Task: estimate the hybrid DFT (HSE06) result for a neutral Al-on-In antisite (Al_In) in AlInScN3 [C2/c, monoclinic] (relative to the pure elements, supercell of 36 atoms) (remark: doubtful: it includes the strain energy of another functional's geometry).
Answer: defect formation energy -2.86 eV

Q: What does DFT (r2SCAN) give for a neutral Fe-site vacancy (V_Fe) in FeCaSbO5 [C2/c, monoclinic] (relative to the pure elements, supercell of 32 atoms)?
A: The defect formation energy is 7.79 eV.

Task: estimate the hybrid DFT (HSE06) result for a neutral In-site vacancy (V_In) in In2Ca5 [C2/c, monoclinic] (28-atom supercell, In-rich conditions) (remark: doubtful: it includes the strain energy of another functional's geometry).
Answer: defect formation energy 2.28 eV

Task: estimate the DFT (r2SCAN) result for a neutral Cr-site vacancy (V_Cr) in TaZr2CrC4 [Cmmm, orthorhombic] (relative to the pure elements, supercell of 32 atoms).
Answer: defect formation energy 4.78 eV

Task: estimate the rev-vdW-DF2 result for a neutral Se-site vacancy (V_Se) (site 2 of 7) in W3TaSSe7 [Pm, monoclinic] (relative to the pure elements, supercell of 24 atoms) (remark: doubtful: it includes the strain energy of another functional's geometry).
Answer: defect formation energy 2.95 eV

Task: estimate the PET-OMAD-S (machine-learned potential) result for a neutral Ta-on-Hf antisite (site 1 of 3) in Hf5TaRu6 [Immm] (24-atom cell, from the pure elements).
Answer: defect formation energy 1.00 eV

Task: estimate the hybrid DFT (HSE06) result for a neutral Se-on-Sn antisite (Se_Sn) in SnAg2RaSe4 [I222, orthorhombic] (relative to the pure elements, supercell of 32 atoms) (remark: doubtful: it includes the strain energy of another functional's geometry).
Answer: defect formation energy 2.98 eV

Task: estimate the SevenNet-0 (machine-learned potential) result for a neutral Mg vacancy (site 1 of 3) in Mg3Cd5Te8 [Pm] (32-atom cell, from the pure elements).
Answer: defect formation energy 2.32 eV

Q: What does MACE-MPA-0 (machine-learned potential) give for a neutral Si-site vacancy (V_Si) in Pd5Y2Si2 [P4/mmm, tetragonal] (relative to the pure elements, supercell of 36 atoms)?
A: The defect formation energy is 2.03 eV.

Task: estimate the BEEF-vdW result for the neutral N self-interstitial (N_i) in Hf5ScN5 [P-1, triclinic] (relative to the pure elements, supercell of 33 atoms) (remark: doubtful: it includes the strain energy of another functional's geometry).
Answer: defect formation energy -3.33 eV

Task: estimate the hybrid DFT (HSE06) result for a neutral Ca-on-Ba antisite (Ca_Ba) in AlCuCaBa [R3m, rhombohedral] (relative to the pure elements, supercell of 28 atoms) (remark: doubtful: it includes the strain energy of another functional's geometry).
Answer: defect formation energy -0.16 eV

Q: What does DFT (LDA) give for a neutral interstitial H atom (H_i) in Al4N3P [Cmc21, orthorhombic] (relative to the pure elements, supercell of 48 atoms) (remark: doubtful: it includes the strain energy of another functional's geometry)?
A: The defect formation energy is 1.25 eV.

Q: What does DFT (LDA) give for a neutral Tl-site vacancy (V_Tl) in TlHg2La [Fm-3m, cubic] (relative to the pure elements, supercell of 32 atoms) (remark: doubtful: it includes the strain energy of another functional's geometry)?
A: The defect formation energy is 1.23 eV.

Task: estimate the hybrid DFT (HSE06) result for a neutral In-site vacancy (V_In) (5-fold site) in Sn3In8Sr3 [C2/m, monoclinic] (relative to the pure elements, supercell of 28 atoms) (remark: doubtful: it includes the strain energy of another functional's geometry).
Answer: defect formation energy 0.08 eV

Task: estimate the BEEF-vdW result for a neutral Co-site vacancy (V_Co) (next to 8 Co and 4 Pd) in PdCo3 [P4/mmm, tetragonal] (32-atom supercell, Co-rich conditions) (remark: doubtful: it includes the strain energy of another functional's geometry).
Answer: defect formation energy 1.28 eV

Task: estimate the WC result for a neutral Ga-on-Al antisite (Ga_Al) (site 2 of 3) in Al3Ga2N2P3 [P1, triclinic] (relative to the pure elements, supercell of 30 atoms) (remark: doubtful: it includes the strain energy of another functional's geometry).
Answer: defect formation energy 0.75 eV

Q: What does r2SCAN+D3(BJ) give for a neutral Te-site vacancy (V_Te) in Y4C2Te [P21/m, monoclinic] (relative to the pure elements, supercell of 28 atoms)?
A: The defect formation energy is 4.29 eV.

Q: What does DFT (PBEsol) give for a neutral Zn-on-Ga antisite (Zn_Ga) (site 1 of 5) in Ga7ZnCa2 [P-4m2, tetragonal] (relative to the pure elements, supercell of 30 atoms)?
A: The defect formation energy is 0.05 eV.

Q: What does DFT (PBEsol) give for the neutral Zr self-interstitial (Zr_i) in Zr2CuNaF11 [P-1, triclinic] (relative to the pure elements, supercell of 30 atoms)?
A: The defect formation energy is -3.60 eV.

Task: estimate the DFT (r2SCAN) result for a neutral Zn-site vacancy (V_Zn) in ordered Mg0.5Zn0.5La2 [P4/mmm, tetragonal] (relative to the pure elements, supercell of 24 atoms).
Answer: defect formation energy 1.18 eV

Q: What does DFT (LDA) give for a neutral Pd-on-Se antisite (Pd_Se) (3-fold site) in Pd5Se8 [I-4m2, tetragonal] (26-atom supercell, Pd-rich conditions) (remark: doubtful: it includes the strain energy of another functional's geometry)?
A: The defect formation energy is 0.94 eV.

Task: estimate the optPBE-vdW result for a neutral O vacancy (4-fold site) in NaSc2BiO6 [R3] (40-atom cell, from the pure elements) (remark: doubtful: it includes the strain energy of another functional's geometry).
Answer: defect formation energy 2.44 eV

Q: What does hybrid DFT (HSE06) give for a neutral interstitial H atom (H_i) in RhPdBaGe2 [I-4m2, tetragonal] (relative to the pure elements, supercell of 25 atoms) (remark: doubtful: it includes the strain energy of another functional's geometry)?
A: The defect formation energy is 0.46 eV.

Task: estimate the HSE06+D3(BJ) result for a neutral Te-site vacancy (V_Te) (site 1 of 2) in TaTe2H [R3m, rhombohedral] (relative to the pure elements, supercell of 28 atoms) (remark: doubtful: it includes the strain energy of another functional's geometry).
Answer: defect formation energy 3.03 eV

Task: estimate the r2SCAN+D3(BJ)-ATM result for a neutral S-site vacancy (V_S) (site 2 of 8) in ordered Cd0.75Zn0.25S [P3m1, trigonal] (relative to the pure elements, supercell of 48 atoms).
Answer: defect formation energy 2.87 eV

Q: What does DFT (r2SCAN) give for a neutral Ga-site vacancy (V_Ga) (site 4 of 4) in ordered Ga0.8Al0.2P0.6As0.4 [Cm, monoclinic] (relative to the pure elements, supercell of 30 atoms)?
A: The defect formation energy is 4.69 eV.

Q: What does DFT (LDA) give for a neutral Te-site vacancy (V_Te) (site 2 of 4) in a sheet of Sb6SeTe8 (relative to the pure elements, supercell of 30 atoms) (remark: doubtful: it includes the strain energy of another functional's geometry)?
A: The defect formation energy is 1.51 eV.

Q: What does DFT (PBEsol) give for a neutral Al-site vacancy (V_Al) in a sheet of AlGeTe3 (relative to the pure elements, supercell of 40 atoms) (remark: doubtful)?
A: The defect formation energy is 3.24 eV.

Task: estimate the DFT (r2SCAN) result for a neutral interstitial Ar atom (Ar_i) in NiMnSe2 [P-3m1, trigonal] (relative to the pure elements, supercell of 36 atoms) (remark: doubtful: the cells may be in different spin or electronic states, so their differences needn't come from the stated change).
Answer: defect formation energy 1.33 eV

Task: estimate the hybrid DFT (HSE06) result for a neutral Si-on-Pt antisite in TiPtSi [Pnma] (24-atom cell, from the pure elements) (remark: doubtful: it includes the strain energy of another functional's geometry).
Answer: defect formation energy 2.76 eV

Task: estimate the vdW-DF3-opt2 result for a neutral Si vacancy (next to 4 Ge) in Si2GeSn [R3m] (32-atom cell, from the pure elements) (remark: doubtful: it includes the strain energy of another functional's geometry).
Answer: defect formation energy 2.00 eV

Task: estimate the hybrid DFT (HSE06) result for a neutral Pt-on-As antisite (Pt_As) in GaPt5As [P4/mmm, tetragonal] (relative to the pure elements, supercell of 28 atoms) (remark: doubtful: it includes the strain energy of another functional's geometry).
Answer: defect formation energy 2.78 eV